First-principles data

Within r²SCAN+U, tetragonal Cu2 O5 S1 [I41/amd, no. 141] is found to have a largest altermagnetic splitting of 0.37 eV, a mean altermagnetic splitting of 0.089 eV and a lead of the best altermagnetic order over the best other of 2.9 meV per magnetic atom.
Within DFT-r2SCAN, monoclinic As1 Cs3 F9 Ga1 Mn3 [P2, no. 3] is found to have a largest altermagnetic splitting of 0.25 eV, a mean altermagnetic splitting of 0.088 eV and a lead of the best altermagnetic order over the best other of 2.0 meV per magnetic atom.
Within r²SCAN+U, TiVO3 [R3c] is found to have a largest altermagnetic splitting of 0.15 eV, a mean altermagnetic splitting of 0.023 eV and a lead of the best altermagnetic order over the best other of 16.4 meV per magnetic atom.
CeCu2O4 [I41/a] was studied in r²SCAN+U, where its largest altermagnetic splitting equals 0.28 eV, its mean altermagnetic splitting equals 0.056 eV and its lead of the best altermagnetic order over the best other equals 0.4 meV per magnetic atom.
orthorhombic Fe1 O4 Sb1 [Pnc2, no. 30] was studied in r²SCAN+U, where its largest altermagnetic splitting equals 0.35 eV, its mean altermagnetic splitting equals 0.038 eV and its lead of the best altermagnetic order over the best other equals 2.4 meV per magnetic atom.
monoclinic O5 Ti2 Y1 [C2/c, no. 15] was studied in r²SCAN+U, where its largest altermagnetic splitting equals 0.05 eV, its mean altermagnetic splitting equals 0.020 eV and its lead of the best altermagnetic order over the best other equals 0.0 meV per magnetic atom.
monoclinic Fe2 O5 V1 [P21/c, no. 14] was studied in r²SCAN+U, where its largest altermagnetic splitting equals 0.14 eV, its mean altermagnetic splitting equals 0.022 eV and its lead of the best altermagnetic order over the best other equals 15.5 meV per magnetic atom.
Within r²SCAN+U, LaFe2SbO6 [Cmc21] is found to have a largest altermagnetic splitting of 0.10 eV, a mean altermagnetic splitting of 0.017 eV and a lead of the best altermagnetic order over the best other of 26.4 meV per magnetic atom.
tetragonal Cu4 O6 Si1 [I-42d, no. 122] was studied in r²SCAN+U, where its largest altermagnetic splitting equals 0.78 eV, its mean altermagnetic splitting equals 0.174 eV and its lead of the best altermagnetic order over the best other equals 0.4 meV per magnetic atom.
orthorhombic F1 Fe2 O5 Pr1 Sr1 [Imm2, no. 44] was studied in DFT-r2SCAN, where its largest altermagnetic splitting equals 0.26 eV, its mean altermagnetic splitting equals 0.026 eV and its lead of the best altermagnetic order over the best other equals 84.2 meV per magnetic atom.
Within DFT-r2SCAN, monoclinic F1 K1 Mn1 Mo1 O4 [C2/c, no. 15] is found to have a largest altermagnetic splitting of 0.33 eV, a mean altermagnetic splitting of 0.083 eV and a lead of the best altermagnetic order over the best other of 1.7 meV per magnetic atom.
Within r²SCAN+U, α-MnSO4 is found to have a largest altermagnetic splitting of 0.06 eV, a mean altermagnetic splitting of 0.011 eV and a lead of the best altermagnetic order over the best other of 0.7 meV per magnetic atom.
Within r²SCAN+U, tetragonal K2 Mn1 O7 V2 [P-421m, no. 113] is found to have a largest altermagnetic splitting of 0.00 eV, a mean altermagnetic splitting of 0.000 eV and a lead of the best altermagnetic order over the best other of 0.0 meV per magnetic atom.